First-principles data

Formula  Symmetry  Case  lab value  Theory  Remark  Result
cubic AuW  Pm-3m, No. 221  -  -  LDA+SOC  -  density of states N(E) averaged over approximately EF ± 0.2 eV 1.245 states/eV per atom; average electron speed at the Fermi level 3.203 10⁵ m/s
monoclinic HfNiRu2Si4  Pm, No. 6  -  -  LDA (VWN)  -  density of states N(E) averaged over approximately EF ± 0.2 eV 0.342 states/eV per atom
tetragonal CoPdSi4  P4/mmm, No. 123  -  -  PBE  -  density of states N(E) averaged over approximately EF ± 0.2 eV 0.230 states/eV per atom
tetragonal Fe2KSe2  I4/mmm, No. 139  1.5 GPa  -  r2SCAN  doubtful  density of states N(E) averaged over approximately EF ± 0.2 eV 0.484 states/eV per atom
ZrTa3Si4  Pmm2  -  -  PBE  -  density of states N(E) averaged over approximately EF ± 0.2 eV 0.460 states/eV per atom
fcc Ni  -  -  shear modulus = 78 GPa (approximate value), Young's modulus = 214 GPa (cold drawn), C11 = 248.1 GPa (fcc, 298 K)  LDA  -  density of states N(E) averaged over approximately EF ± 0.2 eV 1.608 states/eV per atom; average electron speed at the Fermi level 2.931 10⁵ m/s; spin polarisation of the electronic states near the Fermi level -78.69 %; GH 115.1 GPa; Young's modulus (Voigt–Reuss–Hill average) 300.2 GPa; C11 350.1 GPa
hexagonal HfN2Nb  P-6m2, No. 187  -  -  PBE  -  density of states N(E) averaged over approximately EF ± 0.2 eV 0.350 states/eV per atom; average electron speed at the Fermi level 4.527 10⁵ m/s
NaEuHfWO6  F-43m  -  -  PBEsol+U  doubtful  density of states N(E) averaged over approximately EF ± 0.2 eV 0.201 states/eV per atom; spin polarisation of the electronic states near the Fermi level 1.03 %
monoclinic AlB4GaMn4  C2/m, No. 12  -  -  r2SCAN  -  density of states N(E) averaged over approximately EF ± 0.2 eV 0.593 states/eV per atom; spin polarisation of the electronic states near the Fermi level -41.41 %; maximum atom-resolved spin moment 2.426 μB
tetragonal CoNi2Sn6  I4/mmm, No. 139  -1.6% (001) biaxial strain  -  PBEsol  -  density of states N(E) averaged over approximately EF ± 0.2 eV 0.379 states/eV per atom; energy difference ΔE with respect to the unstrained lattice 6.010 meV atom⁻¹; average in-plane stress (tensile positive) -3.008 GPa
tetragonal O2PdSr  P4/mmm, No. 123  +2% (100) biaxial strain  -  PBEsol  -  density of states N(E) averaged over approximately EF ± 0.2 eV 0.529 states/eV per atom; average electron speed at the Fermi level 2.597 10⁵ m/s; energy difference ΔE with respect to the unstrained lattice 6.395 meV atom⁻¹; average in-plane stress (tensile positive) 3.701 GPa
rhombohedral ordered MnS0.5Te0.5  R-3m, No. 166  -  -  PBEsol  doubtful  density of states N(E) averaged over approximately EF ± 0.2 eV 0.254 states/eV per atom
SnSi3C2Ge2  Cm  -1% biaxial strain in the (010) plane  -  LDA  -  density of states N(E) averaged over approximately EF ± 0.2 eV 0.262 states/eV per atom
orthorhombic Pd3Pt3Si2  Pmmm, No. 47  at the lattice parameters of Pd3Ni3Si2  -  PBE  -  density of states N(E) averaged over approximately EF ± 0.2 eV 0.255 states/eV per atom
monoclinic Ga4InN3Sb2  Cm, No. 8  -  -  PBE  -  density of states N(E) averaged over approximately EF ± 0.2 eV 0.129 states/eV per atom
orthorhombic Au4In3Sn  Pmm2, No. 25  [001] axis strained uniaxially by -2.4%  -  PBE  -  density of states N(E) averaged over approximately EF ± 0.2 eV 0.325 states/eV per atom; stress along the uniaxial loading direction (positive for tension) -1.076 GPa